Computed values

We ran r2SCAN-D4//ωB97X-D3(BJ) on the removal of one fluorine atom from an isolated CF3NO molecule to leave CF2NO (parent molecule: trifluoronitrosomethane) (remark: not checked against measurements) and found that its BDE(0 K) is 3.97 eV.
We ran CCSD(T)//ωB97X-D3(BJ) on W(CO)2(N2) → W(CO)(N2) + CO (gas phase) (remark: not checked against measurements; some of this molecule's thresholds have a large triples correction; a ground state's spin is unsure) and found that its BDE(0 K) is 2.69 eV.
We ran B2GP-PLYP-D3(BJ)//ωB97X-D3(BJ) on the gas-phase dissociation AlH(OH2) → Al(OH2) + H (remark: not checked against measurements; a structure keeps a stray imaginary mode) and found that its BDE(0 K) is 3.01 eV.
We ran B2GP-PLYP-D3(BJ)//ωB97X-D3(BJ) on the removal of one hydrogen atom from an isolated GeHBr molecule to leave GeBr (remark: not checked against measurements) and found that its BDE(0 K) is 2.68 eV.
When the removal of one chlorine atom from an isolated In(SiCl3)Cl2 molecule to leave In(SiCl3)Cl is calculated with r2SCAN-D4//ωB97X-D3(BJ) (remark: not checked against measurements), the BDE(0 K) is 3.74 eV.
We ran ωB97M-V//ωB97X-D3(BJ) on the removal of one fluorine atom from an isolated IrF(CO) molecule to leave Ir(CO) (remark: not checked against measurements) and found that its BDE(0 K) is 4.24 eV.
We ran PBE0-D3(BJ)//ωB97X-D3(BJ) on the gas-phase dissociation Mo(MeCp)(NO) → Mo(MeCp) + NO (remark: not checked against measurements; a ground state's spin is unsure) and found that its BDE(0 K) is 3.58 eV.
When the removal of one chlorine atom from an isolated ZrFCl3 molecule to leave ZrFCl2 is calculated with ωB97M-V//ωB97X-D3(BJ) (remark: not checked against measurements), the BDE(0 K) is 4.91 eV.